compound & symmetry & system & functional & remark & result \\
\hline
face-centered cubic lanthanum metal & - & (0 0 1) facet, 20.4 Å film & PBE & doubtful & D(E) averaged from about 0.2 eV below to about 0.2 eV above EF 1.647 states/eV per atom \\
GeCSn14 & F-43m & - & PBEsol & - & D(E) averaged from about 0.4 eV below to about 0.4 eV above EF 0.254 states/eV per atom; mixing enthalpy with respect to P-43m GeSn7 and P-43m CSn7 12.03 meV per atom \\
Na4ZnCdS4 & I222, no. 23 & - & PBEsol & - & atomic volume 22 A^3/atom \\
L12 PdCu3 & Pm-3m, no. 221 & (1 1 1) facet, 6.3 Å film & MACE-MPA-0 (machine-learned potential) & - & surface energy per unit area 1.3 J/m^2 \\
WMoB4 & R3m & neutral Mo vacancy, 24-atom cell & PBE & - & D(E) averaged from about 0.4 eV below to about 0.4 eV above EF 0.268 states/eV per atom \\
Si2CGe & Cm, no. 8 & (0 1 0) facet, 8.6 Å film & PBE & - & calculated energy gap 0.0 eV \\
PbSn3O8 & Cmmm, no. 65 & (0 1 0) facet, 6.8 Å film & PBEsol & - & mean nearest-neighbour distance 2.033 Å; separation of the film's two opposite outermost atomic planes 6.419 Å; shortest interatomic distance 1.988 Å \\
MnFeNi2 & I-4m2, no. 119 & - & MACE-MPA-0 (machine-learned potential) & - & compression modulus 159 GPa \\
ScHO2 & Cmc21 & sheet, 2 layers & vdW-DF-cx & - & directional harmonic mean hole mass ⟨1/mh*⟩⁻¹ 0.754 m_e \\
Ga2NP & P3m1, no. 156 & neutral copper at an interstitial site, 36-atom cell, from the pure elements & PBEsol & - & formation energy E_f 1.5 eV \\
rhombohedral graphite (carbon) & - & substitutional fluorine, 1 in 32 & rev-vdW-DF2 & - & total spin moment per cell 0.942 Bohr magnetons; largest on-site spin moment 0.104 Bohr magnetons \\
Zr2NbMoC4 & C2/m, no. 12 & (0 1 0) facet, 4.8 Å film & PBE & - & work function 3.7 eV \\